Crystal; Functional; Remark; Activation energy difference relative to bulk diffusion, along the easiest direction [eV]; Segregation-corrected activation energy difference, Q_gb + E_seg − Q_bulk (easiest direction) [eV]
Mn migration along the fcc Cu Σ11 (332)[11̄0] symmetric tilt GB; RPBE; "the same calculation in r2SCAN missed its lab check; may depend on the cell's width"; -0.58; -0.73